DFT results

Task: estimate the PBE0-D3(BJ) result for the gas-phase reaction MoF5 + SiH4 → MoHF4 + SiH3F.
Answer: magnitude of the transition state's imaginary frequency 289 cm-1, Si-H distance in the transition state (breaking bond) 1.723 Å, Mo-F distance in the transition state (breaking bond) 2.040 Å, Mo-H distance in the transition state (forming bond) 1.828 Å and F-Si distance in the transition state (forming bond) 1.887 Å

Q: What does rev-vdW-DF2 give for CH3CHCH2 adsorbed on Al-terminated Al3Ti(110)?
A: The zero-point energy change on adsorption is -0.01 eV, the net Bader charge on the adsorbate is -1.43 e, the work function change on adsorption (one adsorbate per 1.4 nm²) is -0.02 eV and the highest harmonic wavenumber of the adsorbate is 2976 cm-1.

Q: What does r²SCAN give for an O atom (bonded to 3 In and 1 Zn; 3.34 Å from the defect) at an O vacancy (charge 0; the missing O was bonded to 2 In and 1 Zn; nearest metals In at 1.4 Å, In at 2.1 Å, Zn at 2.2 Å, In at 3.2 Å and Zn at 3.3 Å) in amorphous In-Ga-Zn oxide (In:Ga:Zn = 5:1:3) (remark: not checked against measurements; a learned potential made the glass; with the core hole its sign may differ)?
A: The initial-state O 1s binding-energy shift (relative to its element's mean in the defect-free film) is -0.16 eV and the initial-state O 1s binding-energy shift (relative to the same atom without the defect) is -0.02 eV.

Task: estimate the r²SCAN result for a substitutional Nb atom (NbSi) in diamond cubic Si in Fd3̄m, #227 (net magnetization 0 μB (q = +1), 1 μB (q = 0)) (remark: such energies were too low in their lab check).
Answer: vertical emission energy if radiative (electron capture at charge +1) 0.29 eV and vertical photoionization energy (hole release from charge +1) 0.49 eV